First-principles data

Fe3SiZr2 (P63/mmc)
functional: N12
DOS near EF (about ±0.4 eV): 0.763 states/eV per atom
spin polarisation near the Fermi level: -18.45 %
max. atomic spin moment ms: 1.626 Bohr magnetons

Ag2AuGeSe4 (I-4)
functional: OFR2
DOS near EF (about ±0.4 eV): 0.513 states/eV per atom